Calculated properties

amorphous In-Ga-Zn oxide (In:Ga:Zn = 5:1:6), Zn atom (bonded to 4 O; 2.80 Å from the defect) at interstitial H (charge +1; as a hydroxyl; nearest metals Zn at 2.5 Å, Zn at 2.5 Å, Zn at 2.5 Å, Zn at 2.6 Å and Zn at 2.8 Å) by LAK on r2SCAN geometries (remark: such values missed their lab check; a learned potential made the glass; includes a lasting rearrangement of the glass) → quadrupole coupling C_Q of ⁶⁷Zn 25.0 MHz
rock-salt MgO with 8 Cd for Mg in 16 formula units, one quasi-random cell, stress-free, space group P1, pseudocubic axes a ≤ b ≤ c by DFT (LDA) (remark: the same calculation in r2SCAN+rVV10 missed its lab check; the gap is narrow, which makes responses unsure) → soft-mode share of the ionic permittivity along a 0.11, soft-mode share of the ionic permittivity along b 0.10, soft-mode share of the ionic permittivity along c 0.28
Si-I, Al$_\text{i}$ center, charge state +2, 1 unpaired electron, free-carrier scattering neglected, defect concentration 1 × 10²⁰ cm⁻³ by PBEsol (partly with r2SCAN force constants) + T-matrix and Boltzmann transport (remark: the same calculation in r2SCAN missed its lab check on dopants that give free carriers; leaves out scattering by the defect's spin or reorientation) → mean phonon-defect scattering rate from the force-constant change alone (1 THz) 0.012 ns⁻¹, mean phonon-defect scattering rate from the force-constant change alone (1.5 THz) 0.070 ns⁻¹, mean phonon-defect scattering rate from the force-constant change alone (2 THz) 0.32 ns⁻¹, mean phonon-defect scattering rate from the force-constant change alone (3 THz) 17 ns⁻¹, mean phonon-defect scattering rate from the force-constant change alone (4 THz) 37 ns⁻¹, mean phonon-defect scattering rate from the force-constant change alone (6 THz) 66 ns⁻¹
amorphous In-Ga oxide (In:Ga = 1:5), Ga atom (bonded to 4 O; 3.59 Å from the defect) (the higher in coupling of 2 such) at an O vacancy holding one H (charge +1; as H on metal; the missing O was bonded to 3 Ga; nearest metals Ga at 1.9 Å, Ga at 2.1 Å, Ga at 2.4 Å, Ga at 3.4 Å and Ga at 3.6 Å) by LAK on r2SCAN geometries (remark: such values missed their lab check; a learned potential made the glass; includes a lasting rearrangement of the glass) → quadrupole coupling C_Q of ⁷¹Ga 24.0 MHz